Relaxed structures from a DFT study of Nb on Si's site at the C core of the basal 30° Shockley partial in SiC (P63mc)

They can include metastable forms and reference structures, such as a clean host or a free molecule. Learned potentials proposed many of the starting structures, and made any amorphous part.

The defect in the dipole's cell (C448NbSi447, charge +1), relaxed in r2SCAN:
896
Lattice="19.1785 -20.1684 -0.681 18.2296 20.1684 0.7312 0 0 12.3107" pbc="T T T"
Si 17.156 0.309 0.037
Si 20.821 -2.2 0.136
C 15.403 -0.332 0.093
Si 11.922 0.223 0.065
C 17.265 -17.957 0.188
Si 20.823 -17.332 0.19
C 20.881 -15.442 0.246
C 20.898 -5.353 0.244
Si 19.107 -4.73 0.231
C 19.055 -2.834 0.162
C 24.433 -2.8 0.187
Si 15.498 -2.224 0.196
Si 26.209 -2.137 0.198
C 15.549 -15.434 0.284
Si 19.106 -14.808 0.257
C 19.137 -12.913 0.289
C 24.495 -12.923 0.313
Si 15.582 -12.288 0.324
Si 20.92 -12.288 0.29
C 15.591 -10.403 0.325
C 20.93 -10.398 0.303
Si 17.367 -9.772 0.302
Si 22.711 -9.761 0.324
C 17.362 -7.879 0.285
C 22.705 -7.861 0.318
Si 15.583 -7.263 0.299
Si 20.918 -7.244 0.285
C 15.564 -5.376 0.273
Si 13.785 -4.761 0.311
Si 24.473 -4.695 0.28
C 13.746 -2.866 0.276
Si 10.253 -2.318 0.332
C 13.803 -12.903 0.364
Si 26.281 -12.299 0.362
C 10.256 -10.389 0.426
C 26.285 -10.4 0.386
Si 12.036 -9.775 0.375
C 12.033 -7.891 0.355
Si 10.253 -7.287 0.415
Si 26.283 -7.21 0.393
C 10.25 -5.412 0.418
C 26.28 -5.3 0.36
Si 28.069 -9.765 0.454
C 28.066 -7.856 0.479
Si 8.48 -4.787 0.49
Si 29.894 -4.698 0.544
C 8.489 -2.901 0.524
C 31.672 -5.351 0.597
C 29.938 -2.802 0.603
Si 4.991 -2.226 0.642
Si 8.648 0.209 0.557
C 3.216 -2.846 0.659
Si 31.751 -2.192 0.689
C 5.067 -0.329 0.737
C 31.878 -0.297 0.835
Si 3.315 0.31 0.768
Si 35.415 0.321 0.834
Si 30.141 0.344 0.909
C 3.415 2.202 0.866
Si 7.001 2.807 0.924
C 8.811 2.121 1.022
C 30.201 2.243 1.024
Si 33.734 2.846 0.959
C 7.079 4.693 0.995
Si 5.285 5.346 0.963
Si 28.48 2.972 1.142
Si 32.014 5.375 1.069
C 10.697 7.226 1.135
C 28.49 4.828 1.163
Si 10.72 5.325 1.158
Si 26.71 5.421 1.241
C 26.708 7.299 1.232
Si 12.481 7.863 1.215
Si 28.487 7.905 1.172
C 12.467 9.757 1.22
Si 24.926 10.399 1.226
C 24.928 12.282 1.22
Si 12.472 12.924 1.25
C 25 2.253 1.317
C 12.51 4.684 1.276
C 23.184 4.753 1.325
Si 16.086 5.351 1.339
Si 21.408 5.373 1.347
C 16.055 7.246 1.29
C 21.385 7.265 1.312
Si 17.832 7.877 1.309
Si 23.155 7.897 1.286
C 17.818 9.765 1.295
C 23.149 9.777 1.266
Si 14.251 10.393 1.265
Si 19.598 10.399 1.293
C 14.253 12.291 1.283
C 19.602 12.292 1.298
Si 17.826 12.915 1.308
Si 23.157 12.907 1.267
C 17.85 14.804 1.337
C 23.171 14.791 1.296
Si 16.078 15.438 1.337
Si 21.406 15.429 1.332
Si 25.076 0.353 1.439
C 19.714 2.215 1.434
Si 12.595 2.787 1.409
Si 17.931 2.837 1.437
Si 23.227 2.865 1.375
C 17.871 4.725 1.366
C 16.129 17.333 1.397
Si 17.917 17.963 1.413
C 23.345 -0.297 1.529
Si 19.814 0.32 1.54
C 14.388 2.189 1.455
C 17.998 19.858 1.49
C 18.065 -0.322 1.581
Si 14.476 0.294 1.615
C 19.924 -17.96 1.715
Si 18.159 -17.329 1.735
C 16.397 -2.847 1.735
C 21.732 -2.822 1.698
Si 18.156 -2.212 1.69
Si 23.503 -2.181 1.692
C 12.682 -0.364 1.709
C 18.21 -15.439 1.791
Si 16.441 -14.805 1.822
Si 21.782 -14.813 1.795
C 21.814 -12.915 1.827
Si 18.248 -12.289 1.833
C 18.258 -10.401 1.839
Si 20.036 -9.767 1.838
C 14.694 -7.88 1.847
C 20.03 -7.872 1.825
Si 18.248 -7.253 1.817
C 18.227 -5.365 1.782
C 23.582 -5.334 1.821
Si 16.444 -4.742 1.794
Si 21.783 -4.718 1.777
C 27.207 -2.722 1.817
Si 12.839 -2.247 1.812
C 16.468 -12.912 1.854
Si 12.922 -12.275 1.913
Si 23.599 -12.29 1.851
C 12.927 -10.397 1.906
C 23.607 -10.395 1.869
Si 14.701 -9.772 1.866
Si 25.39 -9.756 1.916
C 25.387 -7.847 1.922
Si 12.913 -7.268 1.883
Si 23.596 -7.229 1.862
C 12.895 -5.379 1.867
Si 11.115 -4.761 1.94
Si 27.19 -4.654 1.905
C 11.07 -2.828 1.945
Si 9.364 -9.774 1.974
C 9.361 -7.897 1.96
Si 7.588 -7.277 2.018
Si 28.965 -7.222 2.036
C 7.597 -5.398 2.039
C 28.975 -5.318 2.052
Si 5.836 -4.752 2.099
Si 7.663 -2.265 2.106
Si 29.051 -2.159 2.144
Si 32.579 -4.722 2.16
C 5.875 -2.855 2.154
C 32.63 -2.826 2.226
Si 2.341 -2.211 2.209
C 7.827 -0.36 2.177
Si 34.428 -2.201 2.264
C 2.413 -0.315 2.285
Si 0.659 0.318 2.31
Si 6.013 0.287 2.264
Si 27.636 0.551 2.348
C 34.517 -0.306 2.362
Si 32.758 0.33 2.4
C 6.114 2.176 2.435
Si 4.326 2.822 2.423
C 29.274 -0.293 2.454
C 32.842 2.219 2.494
C 4.386 4.714 2.485
Si 31.09 2.862 2.565
C 9.796 4.657 2.636
C 31.123 4.751 2.614
Si 7.996 5.318 2.562
C 8.008 7.224 2.584
C 27.62 2.37 2.705
Si 9.815 2.753 2.652
Si 29.369 5.419 2.694
C 29.375 7.297 2.703
Si 9.792 7.859 2.662
C 9.786 9.759 2.684
Si 11.57 10.396 2.75
Si 25.853 2.919 2.826
C 25.828 4.792 2.799
Si 13.41 5.337 2.817
Si 24.056 5.398 2.847
C 13.38 7.234 2.77
C 24.044 7.283 2.822
Si 15.16 7.869 2.818
Si 20.496 7.885 2.849
Si 25.818 7.904 2.777
C 15.145 9.76 2.81
C 20.486 9.771 2.831
C 25.815 9.779 2.757
Si 16.927 10.395 2.831
Si 22.262 10.402 2.809
C 11.569 12.301 2.774
C 16.931 12.291 2.842
C 22.266 12.29 2.808
Si 15.152 12.916 2.831
Si 20.494 12.914 2.837
C 11.625 2.135 2.914
C 22.361 2.23 2.934
C 15.201 4.715 2.882
C 20.531 4.736 2.899
Si 18.751 5.362 2.897
C 18.723 7.255 2.855
C 15.176 14.807 2.861
C 20.514 14.801 2.866
Si 18.746 15.435 2.885
C 18.791 17.329 2.941
C 26.056 -0.247 2.992
Si 22.451 0.335 3.05
C 17.057 2.205 2.99
Si 15.27 2.827 2.975
Si 20.584 2.848 2.959
C 15.415 -0.337 3.143
C 20.704 -0.312 3.098
Si 17.163 0.309 3.099
C 19.053 -2.834 3.243
Si 20.819 -2.199 3.217
C 17.264 -17.957 3.265
Si 20.825 -17.333 3.265
C 20.881 -15.443 3.323
Si 19.106 -14.808 3.335
C 15.565 -5.377 3.347
C 20.897 -5.354 3.323
Si 19.106 -4.73 3.31
C 13.749 -2.871 3.337
C 24.449 -2.787 3.264
Si 15.5 -2.227 3.264
Si 26.237 -2.117 3.282
Si 11.802 0.247 3.304
C 15.549 -15.434 3.361
C 13.804 -12.903 3.441
C 19.137 -12.913 3.367
C 24.497 -12.923 3.39
Si 15.582 -12.288 3.4
Si 20.92 -12.288 3.368
C 15.591 -10.403 3.399
C 20.93 -10.398 3.38
Si 17.367 -9.772 3.379
Si 22.71 -9.762 3.402
C 12.033 -7.892 3.433
C 17.362 -7.879 3.361
C 22.705 -7.862 3.396
Si 15.583 -7.263 3.376
Si 20.917 -7.244 3.363
C 26.282 -5.3 3.436
Si 13.786 -4.763 3.386
Si 24.479 -4.689 3.357
C 10.256 -10.388 3.504
C 26.286 -10.403 3.463
Si 12.036 -9.775 3.451
Si 28.068 -9.764 3.532
Si 10.252 -7.288 3.483
Si 26.284 -7.209 3.47
C 10.248 -5.414 3.488
C 28.066 -7.855 3.556
Si 8.476 -4.793 3.578
Si 29.892 -4.699 3.627
C 8.475 -2.914 3.635
Si 10.231 -2.319 3.592
C 31.671 -5.351 3.675
C 3.217 -2.845 3.73
C 29.934 -2.804 3.694
Si 4.994 -2.224 3.71
Si 31.746 -2.187 3.773
C 5.078 -0.327 3.778
Si 3.319 0.31 3.824
Si 8.598 0.262 3.827
C 31.858 -0.294 3.931
Si 35.417 0.321 3.911
C 3.419 2.201 3.939
Si 30.1 0.353 4.005
Si 7.03 2.806 4.013
Si 33.734 2.846 4.036
Si 5.292 5.346 4.04
C 8.813 2.14 4.076
C 30.203 2.241 4.109
C 7.079 4.696 4.072
Si 32.015 5.375 4.146
Si 7.107 7.864 4.119
C 10.221 -0.506 4.153
Si 28.474 2.929 4.229
C 28.485 4.804 4.245
Si 10.707 5.308 4.212
C 10.692 7.216 4.207
C 12.508 4.69 4.343
Si 26.712 5.416 4.32
C 26.709 7.296 4.31
Si 12.477 7.858 4.291
Si 28.486 7.907 4.25
C 12.465 9.755 4.298
C 23.15 9.777 4.343
Si 14.25 10.392 4.343
Si 24.926 10.4 4.303
C 24.928 12.283 4.296
Si 12.472 12.924 4.328
Si 23.157 12.908 4.342
C 25.001 2.262 4.391
Si 12.554 2.799 4.448
C 17.87 4.725 4.446
C 23.184 4.754 4.402
Si 16.085 5.352 4.418
Si 21.408 5.374 4.424
C 16.055 7.247 4.37
C 21.385 7.266 4.39
Si 17.832 7.877 4.388
Si 23.155 7.897 4.363
C 17.818 9.765 4.373
Si 19.598 10.399 4.371
C 14.252 12.291 4.361
C 19.602 12.292 4.376
Si 17.826 12.915 4.386
C 17.85 14.804 4.415
C 23.172 14.793 4.367
Si 16.079 15.438 4.415
Si 21.407 15.429 4.407
Si 25.116 0.37 4.499
C 14.368 2.191 4.509
C 19.713 2.215 4.515
Si 17.929 2.836 4.518
Si 23.228 2.866 4.45
C 16.129 17.333 4.475
Si 17.917 17.962 4.49
C 23.366 -0.289 4.59
Si 19.805 0.319 4.621
C 17.997 19.858 4.568
C 18.048 -0.321 4.663
Si 14.546 0.295 4.672
C 19.924 -17.961 4.79
Si 18.158 -17.33 4.812
C 16.387 -2.844 4.815
C 21.736 -2.82 4.773
Si 18.149 -2.211 4.769
Si 23.508 -2.174 4.764
C 12.853 -0.367 4.757
C 18.21 -15.44 4.868
Si 16.441 -14.805 4.9
Si 21.781 -14.81 4.872
C 16.467 -12.911 4.931
C 21.814 -12.914 4.905
Si 18.247 -12.289 4.911
Si 23.601 -12.292 4.928
C 18.257 -10.401 4.917
C 23.608 -10.396 4.947
Si 14.706 -9.778 4.944
Si 20.036 -9.767 4.916
C 14.705 -7.894 4.924
C 20.029 -7.872 4.903
Si 18.246 -7.253 4.895
Si 23.597 -7.229 4.938
C 12.928 -5.419 4.944
C 18.224 -5.364 4.86
C 23.583 -5.335 4.895
Si 16.439 -4.74 4.873
Si 21.786 -4.716 4.854
C 27.198 -2.732 4.898
Si 12.878 -2.265 4.883
Si 12.922 -12.274 4.99
C 12.927 -10.396 4.983
Si 25.391 -9.758 4.992
C 9.364 -7.89 5.038
C 25.387 -7.847 4.999
Si 12.93 -7.288 4.96
Si 11.155 -4.84 5.015
Si 27.188 -4.657 4.983
C 11.169 -3.009 5.015
Si 9.365 -9.771 5.052
Si 7.587 -7.28 5.097
Si 28.964 -7.224 5.114
C 7.588 -5.406 5.118
C 28.972 -5.322 5.131
Si 5.826 -4.759 5.177
Si 32.581 -4.723 5.236
C 5.84 -2.871 5.233
Si 7.598 -2.256 5.186
Si 29.021 -2.147 5.223
C 32.634 -2.829 5.302
Si 2.348 -2.211 5.286
Si 34.43 -2.201 5.34
C 7.61 -0.358 5.273
C 2.43 -0.315 5.359
C 34.524 -0.307 5.437
Si 0.666 0.316 5.386
Si 5.921 0.3 5.353
C 29.161 -0.263 5.515
Si 32.77 0.331 5.469
C 6.094 2.187 5.509
Si 4.321 2.832 5.499
C 32.845 2.221 5.571
Si 31.094 2.864 5.639
C 4.382 4.72 5.561
Si 7.998 5.313 5.636
Si 9.803 2.742 5.68
C 9.796 4.652 5.707
C 31.125 4.752 5.691
C 8.007 7.221 5.663
Si 9.791 7.853 5.735
C 27.592 2.373 5.779
Si 29.37 5.422 5.763
C 13.376 7.229 5.847
C 29.376 7.298 5.777
C 9.786 9.755 5.761
C 25.816 9.781 5.835
Si 11.569 10.394 5.827
C 10.243 -0.516 5.893
Si 25.839 2.929 5.901
C 25.823 4.799 5.879
Si 13.4 5.329 5.892
Si 24.053 5.401 5.925
C 18.724 7.256 5.933
C 24.042 7.285 5.9
Si 15.157 7.868 5.895
Si 20.497 7.885 5.927
Si 25.818 7.905 5.854
C 15.144 9.759 5.888
C 20.487 9.771 5.908
Si 16.927 10.395 5.909
Si 22.263 10.402 5.886
C 11.568 12.3 5.852
C 16.931 12.29 5.92
C 22.267 12.292 5.885
Si 15.152 12.915 5.909
Si 20.494 12.914 5.914
C 15.177 14.806 5.939
C 20.516 14.802 5.943
C 25.949 -0.285 6.048
C 11.639 2.154 5.972
C 22.366 2.23 6.011
Si 15.244 2.824 6.044
Si 20.587 2.848 6.036
C 15.193 4.713 5.959
C 20.533 4.736 5.976
Si 18.753 5.362 5.974
Si 18.747 15.435 5.962
C 18.794 17.33 6.018
Si 22.463 0.336 6.117
Si 27.59 0.555 6.142
C 17.041 2.205 6.067
C 15.4 -0.331 6.25
C 20.713 -0.312 6.171
Si 11.87 0.261 6.206
Si 17.153 0.31 6.194
C 17.264 -17.957 6.343
Si 20.82 -17.332 6.341
C 19.056 -2.835 6.317
C 24.433 -2.8 6.343
Si 20.822 -2.2 6.292
C 15.548 -15.434 6.439
C 20.88 -15.442 6.4
Si 19.105 -14.808 6.412
C 19.137 -12.913 6.444
Si 20.92 -12.288 6.445
C 17.362 -7.879 6.441
Si 20.918 -7.244 6.44
C 15.563 -5.376 6.428
C 20.898 -5.353 6.399
Si 19.108 -4.73 6.386
Si 24.473 -4.696 6.435
C 13.745 -2.863 6.432
Si 15.497 -2.222 6.352
Si 26.209 -2.137 6.354
C 13.803 -12.903 6.519
C 24.498 -12.927 6.468
Si 15.582 -12.288 6.479
C 15.591 -10.403 6.48
C 20.93 -10.398 6.457
C 26.286 -10.404 6.541
Si 12.036 -9.775 6.53
Si 17.367 -9.772 6.457
Si 22.711 -9.761 6.479
C 12.033 -7.893 6.511
C 22.705 -7.861 6.474
Si 15.583 -7.262 6.454
Si 26.283 -7.21 6.548
C 26.28 -5.3 6.515
Si 13.784 -4.759 6.467
Si 10.249 -2.323 6.486
C 10.256 -10.39 6.581
Si 28.068 -9.765 6.608
C 28.065 -7.856 6.634
Si 10.253 -7.288 6.57
C 10.249 -5.414 6.573
Si 8.478 -4.791 6.643
Si 29.894 -4.698 6.699
C 8.485 -2.912 6.676
Si 8.658 0.235 6.724
C 31.672 -5.351 6.752
C 3.214 -2.847 6.813
C 29.938 -2.802 6.759
Si 4.989 -2.227 6.794
Si 31.751 -2.192 6.844
C 5.062 -0.331 6.885
Si 3.312 0.31 6.92
C 31.878 -0.297 6.99
Si 35.415 0.321 6.989
C 3.409 2.201 7.013
Si 30.141 0.344 7.065
C 8.834 2.107 7.116
Si 7.031 2.787 7.076
Si 33.734 2.846 7.114
C 7.084 4.683 7.147
Si 5.293 5.34 7.115
C 30.201 2.243 7.18
Si 32.014 5.375 7.224
Si 7.106 7.863 7.195
Si 28.48 2.972 7.298
C 28.49 4.828 7.319
Si 10.699 5.299 7.281
C 10.689 7.21 7.284
Si 28.487 7.905 7.327
C 12.498 4.684 7.427
Si 26.71 5.421 7.397
C 16.055 7.246 7.446
C 26.708 7.299 7.387
Si 12.474 7.855 7.367
Si 23.155 7.897 7.441
C 12.464 9.752 7.376
C 23.149 9.777 7.421
Si 14.249 10.391 7.42
Si 19.597 10.399 7.448
Si 24.926 10.399 7.381
C 14.252 12.29 7.439
C 24.928 12.281 7.375
Si 12.472 12.924 7.405
Si 23.157 12.906 7.421
C 23.171 14.79 7.449
C 25.001 2.253 7.473
Si 12.528 2.79 7.524
Si 23.228 2.865 7.531
C 17.87 4.726 7.521
C 23.185 4.753 7.481
Si 16.085 5.352 7.491
Si 21.408 5.373 7.502
C 21.385 7.265 7.468
Si 17.832 7.877 7.464
C 17.818 9.765 7.45
C 19.602 12.292 7.453
Si 17.826 12.915 7.463
C 17.85 14.804 7.492
Si 16.078 15.438 7.492
Si 21.406 15.428 7.487
Si 25.076 0.353 7.595
C 14.341 2.189 7.592
C 19.713 2.215 7.588
Si 17.929 2.837 7.589
C 16.129 17.333 7.553
Si 17.917 17.963 7.568
C 17.997 19.858 7.644
C 18.065 -0.323 7.735
C 23.346 -0.297 7.685
Si 19.814 0.32 7.695
Si 18.156 -2.212 7.844
Si 23.504 -2.181 7.847
Si 14.459 0.295 7.762
C 19.923 -17.96 7.869
Si 18.158 -17.328 7.89
C 18.21 -15.439 7.946
Si 21.781 -14.813 7.948
C 18.227 -5.365 7.937
Si 16.444 -4.742 7.949
Si 21.783 -4.718 7.932
C 16.398 -2.848 7.889
C 21.732 -2.823 7.853
C 12.665 -0.352 7.852
Si 16.441 -14.805 7.977
C 16.468 -12.912 8.009
C 21.814 -12.915 7.982
Si 18.247 -12.289 7.988
Si 23.599 -12.291 8.003
C 18.258 -10.401 7.995
C 23.607 -10.396 8.024
Si 14.701 -9.772 8.022
Si 20.036 -9.767 7.993
C 14.694 -7.881 8.002
C 20.03 -7.872 7.981
Si 12.913 -7.269 8.037
Si 18.248 -7.254 7.973
Si 23.596 -7.229 8.017
C 12.894 -5.381 8.021
C 23.582 -5.334 7.976
C 27.207 -2.722 7.973
Si 12.832 -2.24 7.962
Si 12.922 -12.275 8.069
C 12.927 -10.397 8.061
Si 9.364 -9.775 8.129
Si 25.39 -9.757 8.068
C 9.361 -7.898 8.115
C 25.387 -7.847 8.076
Si 11.114 -4.762 8.095
Si 27.191 -4.654 8.06
C 11.068 -2.832 8.101
Si 7.588 -7.279 8.174
Si 28.965 -7.223 8.191
C 7.596 -5.401 8.194
C 28.975 -5.319 8.207
Si 5.833 -4.757 8.254
Si 32.58 -4.722 8.315
C 5.867 -2.863 8.308
Si 7.653 -2.279 8.251
Si 29.051 -2.159 8.299
C 7.803 -0.394 8.312
C 32.63 -2.826 8.382
Si 2.341 -2.211 8.364
Si 34.428 -2.201 8.419
C 2.412 -0.315 8.439
Si 6.003 0.279 8.411
C 34.517 -0.306 8.517
Si 0.658 0.318 8.464
Si 27.636 0.551 8.503
C 29.274 -0.294 8.609
Si 32.759 0.33 8.555
C 6.087 2.171 8.569
C 32.842 2.219 8.649
Si 4.315 2.821 8.566
C 4.384 4.713 8.636
Si 9.759 2.715 8.728
Si 31.09 2.862 8.721
Si 7.99 5.311 8.711
C 8.005 7.22 8.741
C 9.784 4.636 8.784
C 31.123 4.751 8.769
Si 29.369 5.419 8.85
Si 9.788 7.855 8.807
C 9.785 9.755 8.837
C 27.621 2.369 8.861
C 13.377 7.23 8.923
C 29.375 7.297 8.858
Si 25.818 7.904 8.933
C 25.815 9.779 8.913
Si 11.569 10.394 8.904
C 11.568 12.299 8.929
Si 25.854 2.919 8.982
C 15.196 4.712 9.032
C 25.828 4.792 8.955
Si 13.405 5.332 8.962
Si 24.056 5.398 9.003
C 18.723 7.255 9.01
C 24.044 7.283 8.978
Si 15.159 7.868 8.972
Si 20.496 7.885 9.004
C 15.144 9.758 8.966
C 20.486 9.77 8.986
Si 16.927 10.395 8.986
Si 22.262 10.402 8.964
C 16.931 12.291 8.998
C 22.266 12.29 8.963
Si 15.152 12.916 8.987
Si 20.494 12.913 8.992
C 15.176 14.807 9.017
C 20.514 14.8 9.021
Si 18.746 15.434 9.04
C 26.056 -0.247 9.147
C 11.593 2.13 9.086
C 17.049 2.204 9.136
C 22.361 2.23 9.089
Si 15.259 2.824 9.109
Si 20.584 2.848 9.113
C 20.531 4.736 9.054
Si 18.751 5.362 9.051
C 18.791 17.329 9.096
Si 17.16 0.308 9.249
Si 22.451 0.335 9.205
C 15.411 -0.338 9.29
C 20.704 -0.312 9.252
C 17.265 -17.957 9.42
Si 20.823 -17.333 9.42
C 19.053 -2.835 9.397
C 24.45 -2.787 9.419
Si 15.498 -2.228 9.414
Si 20.819 -2.2 9.372
Si 26.237 -2.117 9.437
C 15.549 -15.434 9.516
C 20.881 -15.442 9.478
Si 19.106 -14.808 9.49
C 19.137 -12.913 9.522
C 24.494 -12.922 9.545
Si 20.92 -12.288 9.522
C 20.93 -10.398 9.535
Si 17.368 -9.772 9.534
C 17.362 -7.88 9.517
Si 15.583 -7.263 9.532
Si 20.917 -7.244 9.518
C 15.565 -5.377 9.502
C 20.897 -5.354 9.478
Si 13.786 -4.764 9.537
Si 19.107 -4.73 9.465
Si 24.479 -4.689 9.512
C 13.747 -2.873 9.484
Si 11.796 0.239 9.451
C 13.804 -12.903 9.596
Si 15.582 -12.288 9.555
Si 26.28 -12.299 9.588
C 15.591 -10.403 9.555
C 26.285 -10.4 9.617
Si 12.036 -9.775 9.606
Si 22.71 -9.762 9.556
C 12.033 -7.892 9.588
C 22.705 -7.862 9.552
Si 10.253 -7.289 9.639
Si 26.284 -7.21 9.625
C 10.248 -5.415 9.644
C 26.283 -5.3 9.591
C 10.256 -10.388 9.66
Si 28.068 -9.765 9.686
C 28.066 -7.856 9.711
Si 8.475 -4.796 9.732
Si 10.228 -2.323 9.744
C 31.671 -5.351 9.83
Si 29.892 -4.699 9.782
C 8.471 -2.919 9.787
C 29.934 -2.804 9.849
C 3.215 -2.846 9.886
Si 4.991 -2.228 9.864
Si 31.746 -2.187 9.929
C 5.072 -0.33 9.933
Si 8.559 0.209 9.937
Si 3.316 0.309 9.979
C 31.858 -0.294 10.086
Si 35.417 0.321 10.067
C 8.699 2.071 10.11
C 3.415 2.201 10.093
Si 6.972 2.798 10.14
Si 30.1 0.353 10.16
Si 33.735 2.846 10.192
C 7.071 4.691 10.226
Si 5.283 5.347 10.192
C 10.21 -0.501 10.302
C 30.204 2.24 10.264
Si 10.71 5.315 10.34
Si 32.015 5.375 10.301
Si 28.474 2.929 10.385
C 28.486 4.804 10.4
C 10.691 7.218 10.356
Si 12.479 7.858 10.445
Si 28.486 7.907 10.405
C 25 2.262 10.547
C 12.507 4.684 10.499
Si 26.712 5.416 10.475
C 16.054 7.244 10.523
C 21.385 7.265 10.545
C 26.709 7.296 10.465
Si 17.831 7.876 10.542
Si 23.155 7.897 10.518
C 12.465 9.753 10.453
C 17.818 9.765 10.528
C 23.15 9.777 10.498
Si 14.25 10.391 10.498
Si 19.597 10.399 10.526
Si 24.926 10.4 10.459
C 14.252 12.29 10.516
C 19.602 12.292 10.531
C 24.928 12.282 10.452
Si 12.471 12.924 10.483
Si 17.827 12.915 10.541
Si 23.157 12.906 10.498
C 23.171 14.79 10.524
Si 12.594 2.795 10.585
Si 23.228 2.866 10.605
C 17.869 4.724 10.599
C 23.184 4.754 10.557
Si 16.084 5.349 10.57
Si 21.408 5.374 10.579
C 17.851 14.804 10.57
Si 16.079 15.438 10.57
Si 21.406 15.428 10.562
C 16.13 17.333 10.63
Si 17.918 17.963 10.646
C 23.366 -0.289 10.745
Si 25.116 0.37 10.655
C 14.388 2.184 10.656
C 19.71 2.214 10.667
Si 17.926 2.835 10.667
C 17.998 19.858 10.724
C 18.047 -0.321 10.816
Si 14.551 0.286 10.822
Si 19.804 0.319 10.774
C 19.926 -17.961 10.947
C 21.736 -2.82 10.928
Si 18.148 -2.211 10.923
Si 23.508 -2.174 10.919
C 12.858 -0.384 10.899
Si 18.159 -17.33 10.968
C 18.211 -15.44 11.024
Si 21.778 -14.809 11.027
C 18.224 -5.364 11.015
Si 16.439 -4.74 11.027
Si 21.785 -4.716 11.009
C 16.386 -2.844 10.968
Si 12.883 -2.276 11.032
Si 16.441 -14.805 11.056
C 16.467 -12.911 11.087
C 21.812 -12.913 11.06
Si 12.922 -12.274 11.146
Si 18.247 -12.289 11.066
Si 23.598 -12.29 11.083
C 12.927 -10.395 11.139
C 18.257 -10.401 11.073
C 23.607 -10.395 11.102
Si 14.706 -9.777 11.099
Si 20.036 -9.767 11.071
Si 25.39 -9.756 11.147
C 14.705 -7.893 11.08
C 20.029 -7.872 11.059
Si 12.93 -7.288 11.115
Si 18.246 -7.253 11.05
Si 23.597 -7.229 11.093
C 12.927 -5.417 11.099
C 23.583 -5.335 11.05
Si 27.188 -4.657 11.138
C 27.198 -2.732 11.054
Si 9.365 -9.771 11.207
C 9.364 -7.889 11.194
C 25.387 -7.847 11.154
Si 11.154 -4.839 11.17
C 11.167 -3.003 11.171
Si 7.587 -7.279 11.253
Si 28.964 -7.224 11.269
C 7.589 -5.404 11.275
C 28.972 -5.322 11.286
Si 5.824 -4.762 11.333
Si 7.593 -2.268 11.339
Si 32.581 -4.723 11.392
C 5.837 -2.874 11.389
Si 2.348 -2.211 11.442
Si 29.021 -2.147 11.378
C 7.602 -0.372 11.424
C 32.635 -2.829 11.457
Si 34.43 -2.201 11.496
C 2.432 -0.314 11.517
Si 0.667 0.316 11.543
Si 5.913 0.294 11.508
C 34.524 -0.307 11.592
Si 32.771 0.331 11.624
C 29.161 -0.263 11.67
C 6.083 2.184 11.667
C 32.846 2.221 11.726
Nb 9.865 2.692 11.749
Si 4.311 2.832 11.656
C 4.38 4.721 11.717
Si 31.094 2.864 11.795
C 31.125 4.752 11.846
Si 7.966 5.336 11.79
C 7.997 7.235 11.817
C 27.591 2.373 11.934
C 9.784 4.742 11.885
Si 29.37 5.422 11.919
C 29.376 7.298 11.933
Si 9.79 7.853 11.891
C 9.786 9.754 11.915
C 10.256 -0.489 12.033
C 25.822 4.799 12.034
C 13.376 7.229 12.002
Si 25.818 7.905 12.01
C 15.144 9.758 12.043
C 25.816 9.781 11.99
Si 11.57 10.395 11.982
Si 22.263 10.402 12.042
C 11.568 12.3 12.007
C 22.267 12.292 12.042
Si 25.839 2.929 12.056
C 15.196 4.71 12.114
C 20.532 4.736 12.131
Si 13.405 5.33 12.051
Si 18.752 5.361 12.129
Si 24.053 5.401 12.08
C 18.723 7.255 12.088
C 24.042 7.285 12.055
Si 15.159 7.867 12.05
Si 20.496 7.885 12.082
C 20.486 9.771 12.064
Si 16.927 10.394 12.064
C 16.931 12.29 12.075
Si 15.153 12.916 12.064
Si 20.494 12.914 12.07
C 15.177 14.806 12.094
C 20.516 14.802 12.099
Si 18.747 15.435 12.118
C 25.949 -0.285 12.204
C 11.812 2.104 12.174
C 17.049 2.204 12.221
C 22.364 2.23 12.166
Si 15.259 2.822 12.202
Si 20.585 2.847 12.19
C 18.794 17.33 12.174
C 20.711 -0.312 12.325
Si 22.462 0.335 12.272
Si 27.59 0.555 12.297
